According to r2SCAN+U and HSE06, MgV3O7 (#62) has a high-frequency dielectric constant ε∞ of 3.65, an ε_ion of 6.10, a refractive index of 1.91, a birefringence Δn of 0.064, a sub-gap reflectivity R of 0.098 and an electronic polarizability αe of 14.7 Å³ per formula unit. At the r²SCAN level, MgAgP (#216) (at T = 300 K) shows a lattice thermal conductivity (kL) of 3.0 W/(m K), a lattice contribution to thermal conductivity in the isotopically pure limit of 3.0 W/(m K), a lattice thermal conductivity of a polycrystal with 100 nm grains of 1.9 W/(m K), a lattice thermal diffusivity of 1.5 mm²/s, a heat capacity at constant volume (Cv) of 2.03 MJ/(m³ K) and a specific-heat-weighted anharmonic phonon linewidth in percent of frequency of 4.0. At the r2SCAN with spin–orbit coupling level, mobile electrons in thortveitite-type Er2Si2O7 shows a 900 K Seebeck coefficient when doped to 1e+18 carriers per cubic centimeter of -550 μV K⁻¹, a 900 K Seebeck coefficient when doped to 1e+19 carriers per cubic centimeter of -353 μV K⁻¹ and a 900 K Seebeck coefficient when doped to 1e+20 carriers per cubic centimeter of -169 μV K⁻¹. At the r²SCAN level, Ba3SrTa2O9 (#164) (remark: has imaginary modes; without LO-TO splitting) shows a top zone-centre optical mode of 838 cm^-1. According to r²SCAN, Li2In2SiS6 (Cc) has a mean static relative permittivity εs of 8.9, an average polar phonon energy of 35 meV and an average phonon energy ⟨ħω⟩ of 30 meV. According to r²SCAN, PtCrSnO6 (#102) (at T = 300 K) has a lattice thermal conductivity (kL) of 24 W/(m K), a lattice contribution to thermal conductivity in the isotopically pure limit of 24 W/(m K), a lattice thermal conductivity of a polycrystal with 100 nm grains of 12 W/(m K), a lattice thermal diffusivity of 8.6 mm²/s, a heat capacity at constant volume (Cv) of 2.77 MJ/(m³ K) and a specific-heat-weighted anharmonic phonon linewidth in percent of frequency of 0.79. At the r2SCAN+U level, MnOF (#74) (at T = 600 K) shows a median speed of the phonons responsible for heat conduction along the hardest heat-flow direction of 2.0 km s⁻¹ and a median lifetime of phonons carrying heat along the worst-conducting direction of 3.3 ps. According to r2SCAN with spin–orbit coupling, mobile electrons in Ca2MgO3 (#71) has a peak thermoelectric power factor per relaxation time at room temperature for a thermopower magnitude of 100 μV/K or more of 7.9 ×10¹⁰ W/(m K² s) and a peak thermoelectric power factor per relaxation time at 600 K for a thermopower magnitude of 100 μV/K or more of 32 ×10¹⁰ W/(m K² s).